LAK on r2SCAN geometries predicts that an O atom (bonded to 1 In and 2 Ga at 1.84 to 2.18 Å) in low-density amorphous InGaZnO₄ (5.53 g/cm³) (melt-quench model no. 3, without defects) (remark: such values missed their lab check; a learned potential made the glass) has a quadrupole coupling C_Q of ¹⁷O of 5.25 MHz.